Computed values

Compound & Case & Theory & Remark & Zn 1s binding energy shift without final-state effects, relative to the Zn average in the defect-free film [eV] & Initial-state Zn 1s core-level binding energy shift relative to the same atom in the defect-free structure [eV] \\
\hline
amorphous In-Ga-Zn oxide (In:Ga:Zn = 1:4:1) & Zn atom (neighbours O at 1.88, 1.89, 2.06 and 2.49 Å; nearest metal Ga at 2.92 Å; 2.95 Å from the defect) at interstitial H (charge +1; as a hydroxyl; nearest metals Ga at 2.3 Å, Ga at 2.6 Å, In at 2.7 Å, Zn at 3.0 Å and Ga at 3.2 Å) & DFT-r2SCAN & not checked against measurements; a learned potential made the glass; without the cell's charged background, about 0.2 eV higher per unit of positive charge; with the core hole its sign may differ & 1.08 & 0.52 \\
amorphous Ga-Zn oxide (Ga:Zn = 1:5) & Zn atom (bonded to 4 O; 2.74 Å from the defect) at an O vacancy with one H 2.4 Å away (charge -1; as H on metal; the missing O was bonded to 4 Zn; the metals nearest to the vacant site are Zn at 1.6 Å, Zn at 1.6 Å, Zn at 1.8 Å, Zn at 2.3 Å and Zn at 3.2 Å) & DFT-r2SCAN & not checked against measurements; a learned potential made the glass; the structure isn't a minimum in HSE06; it may ionize in a larger cell; metals trap two of the electrons, and in HSE06 such forms are almost never as stable as charge +1; without the cell's charged background, about 0.2 eV higher per unit of positive charge; with the core hole its sign may differ & 0.15 & -0.03 \\
amorphous Ga-Zn oxide (Ga:Zn = 1:2) & Zn atom (bonded to 4 O; 2.41 Å from the defect) at interstitial H (charge +1; as a hydroxyl; nearest metals Zn at 2.3 Å, Zn at 2.4 Å, Ga at 2.6 Å, Zn at 2.7 Å and Zn at 3.1 Å) & DFT-r2SCAN & not checked against measurements; a learned potential made the glass; includes a lasting rearrangement of the glass; without the cell's charged background, about 0.2 eV higher per unit of positive charge; with the core hole its sign may differ & 0.14 & -0.04 \\
amorphous Ga-Zn mixed oxide with a molar Ga-to-Zn ratio of 1:1 & Zn atom (with a share of the trapped electrons; neighbours O at 1.92, 2.04 and 2.14 Å; nearest metal Ga at 2.35 Å; 2.36 Å from the defect) at an O vacancy holding one H (charge -1; as H on metal; the missing O was bonded to 2 Ga and 1 Zn; nearest metals Ga at 1.8 Å, Ga at 1.8 Å, Zn at 2.4 Å, Zn at 3.0 Å and Zn at 3.3 Å) & DFT-r2SCAN & not checked against measurements; a learned potential made the glass; metals trap two of the electrons; without the cell's charged background, about 0.2 eV higher per unit of positive charge; with the core hole its sign may differ & 0.47 & 0.38 \\
amorphous In-Zn mixed oxide with a molar In-to-Zn ratio of 1:2 & Zn atom (bonded to 4 O; 2.45 Å from the defect) at interstitial H (charge +1; as a hydroxyl; nearest metals Zn at 2.3 Å, Zn at 2.4 Å, Zn at 2.5 Å, In at 2.6 Å and Zn at 2.7 Å) & DFT-r2SCAN & not checked against measurements; a learned potential made the glass; includes a lasting rearrangement of the glass; without the cell's charged background, about 0.2 eV higher per unit of positive charge; with the core hole its sign may differ & -0.02 & 0.09 \\
amorphous In-Zn mixed oxide with a molar In-to-Zn ratio of 1:3 & Zn atom (bonded to 3 O; 3.43 Å from the defect) at an O vacancy (charge 0; the missing O was bonded to 1 In and 3 Zn; nearest metals Zn at 1.8 Å, Zn at 1.9 Å, In at 2.2 Å, Zn at 2.8 Å and Zn at 3.4 Å) & DFT-r2SCAN & not checked against measurements; a learned potential made the glass; with the core hole its sign may differ & 0.99 & 0.05 \\
In-Ga-Zn oxide (amorphous, 1:3:6 metal atomic ratio) & Zn atom (bonded to 4 O; to 5 O without the defect; 3.65 Å from the defect) at interstitial H (charge -1; as a hydroxyl; nearest metals Zn at 2.5 Å, Zn at 2.6 Å, In at 2.7 Å, In at 2.8 Å and In at 3.1 Å) & DFT-r2SCAN & not checked against measurements; a learned potential made the glass; metals trap two of the electrons, and in HSE06 such forms are almost never as stable as charge +1; without the cell's charged background, about 0.2 eV higher per unit of positive charge; with the core hole its sign may differ & 0.19 & 0.64 \\
amorphous In-Zn mixed oxide with a molar In-to-Zn ratio of 1:5 & Zn atom (bonded to 5 O; to 4 O without the defect; 3.03 Å from the defect) at interstitial H (charge -1; as a hydroxyl; nearest metals Zn at 2.4 Å, Zn at 2.4 Å, Zn at 2.7 Å, Zn at 2.7 Å and Zn at 3.0 Å) & DFT-r2SCAN & not checked against measurements; a learned potential made the glass; it may ionize in a larger cell; metals trap two of the electrons, and in HSE06 such forms are almost never as stable as charge +1; includes a lasting rearrangement of the glass; without the cell's charged background, about 0.2 eV higher per unit of positive charge; with the core hole its sign may differ & 0.11 & 0.00 \\